DFT results

When wurtzite boron phosphide is calculated with r2SCAN meta-GGA, the distance between the nearest boron and phosphorus atoms is 1.96 Å.

We ran r2SCAN+U+rVV10 on Fe(OH)Br [No. 12] and found that its distance between the nearest oxygen and hydrogen atoms is 0.97 Å, its distance between the nearest iron and oxygen atoms is 2.08 Å and its distance between the nearest iron and bromine atoms is 2.64 Å.

When Ca3Ga2P4 [C2/c] is calculated with r2SCAN meta-GGA, the distance between the nearest gallium and phosphorus atoms is 2.35 Å and the distance between the nearest calcium and phosphorus atoms is 2.82 Å.

We ran r2SCAN meta-GGA on copper molybdate-III and found that its distance between the nearest molybdenum and oxygen atoms is 1.76 Å and its distance between the nearest copper and oxygen atoms is 1.93 Å.

When Ba2VSi2O8 [P4bm] is calculated with r2SCAN+U, the distance between the nearest silicon and oxygen atoms is 1.59 Å, the distance between the nearest vanadium and oxygen atoms is 1.63 Å and the distance between the nearest barium and oxygen atoms is 2.66 Å.

When PuSe2Br2 [No. 2] is calculated with r2SCAN+rVV10, the nearest-neighbour Se–Se distance is 2.31 Å and the distance between the nearest plutonium and bromine atoms is 2.87 Å.

We ran r2SCAN+U+rVV10 on FeVCl6 (iron vanadium chloride) [No. 15] and found that its distance between the nearest vanadium and chlorine atoms is 2.37 Å and its distance between the nearest iron and chlorine atoms is 2.38 Å.

When PbSn3Te4 [Cmmm] is calculated with r2SCAN+rVV10, the distance between the nearest tin and tellurium atoms is 3.15 Å and the distance between the nearest lead and tellurium atoms is 3.22 Å.

We ran r2SCAN meta-GGA on HfTiO4 [P2/c] and found that its distance between the nearest titanium and oxygen atoms is 1.84 Å and its distance between the nearest hafnium and oxygen atoms is 2.11 Å.

We ran r2SCAN meta-GGA on Ca4Rh3H12 [Im-3m] and found that its distance between the nearest rhodium and hydrogen atoms is 1.69 Å and its distance between the nearest calcium and hydrogen atoms is 2.57 Å.

When beta-bismuth ferrite [No. 62] is calculated with r2SCAN+U, the distance between the nearest iron and oxygen atoms is 2.03 Å and the distance between the nearest bismuth and oxygen atoms is 2.28 Å.

When AgBSe2 [P21] is calculated with r2SCAN+rVV10, the distance between the nearest boron and selenium atoms is 1.92 Å and the distance between the nearest silver and boron atoms is 2.44 Å.